Calculated properties

Compound, Symmetry, Case, Functional, Tensile surface stress averaged over directions [N/m]
(0 0 1)-oriented Ag5(PO4)Te surface, P4/nmm, Te termination above 4 Ag, r2SCAN meta-GGA, 0.1
ZnTe, F-43m, "(110) surface, ending in ZnTe over ZnTe", r2SCAN+rVV10, 0.3
(0 1 0)-oriented Cu2CdSiSe3S surface, Cm, Cu termination above Se, r2SCAN meta-GGA, 0.2
(1 1 1)-oriented L12 MnZn3 surface, Pm-3m, MnZn3 termination above MnZn3, r2SCAN meta-GGA, 1.9
ErCuSn, P63/mmc, "(20-21) surface, ending in half a plane of Er over Sn", r2SCAN meta-GGA, 0.9
La2Al2I, P63/mmc, "(0001) surface, ending in half a plane of I over La", r2SCAN+rVV10, 0.2
Cu13Ge3MoS16, P-43n, "(110) surface, ending in half a plane of Cu3GeS4 over Cu3GeS4 and Cu4MoS4", r2SCAN meta-GGA, 0.0
(10-11)-oriented SrCu2Ga surface, R-3m, half a plane of Ga termination above Cu, r2SCAN meta-GGA, 0.2
(0 0 1)-oriented MgPd3Al2 surface, P4/mmm, half a plane of Mg termination above Pd, r2SCAN meta-GGA, 0.9
(1 1 1)-oriented MgPd2Cu surface, Fm-3m, half a plane of Mg termination above Pd, r2SCAN meta-GGA, 1.6
(0 1 0)-oriented SrGa2Te4 surface, Cccm, half a plane of Sr termination above Te, r2SCAN+rVV10, -0.2
(10-12)-oriented TiPtGa surface, P63/mmc, PtGa termination above 2 Ti, r2SCAN meta-GGA, 2.1
(1 0 0)-oriented full-Heusler LuNi2Sn surface, -, half a plane of Ni termination above LuSn, r2SCAN meta-GGA, 0.7
CoCu3Al4, P4/mmm, "(001) surface, ending in half a plane of Cu over Al, Cu, Al and Co", r2SCAN meta-GGA, 1.1
(1 1 0)-oriented Ho2CdGe2 surface, P4/mbm, half a plane of Cd termination above Ho, r2SCAN meta-GGA, 1.1
(10-11)-oriented Ba3Mn2IrO9 surface, R-3m, half a plane of BaO termination above Ba, r2SCAN meta-GGA, 0.7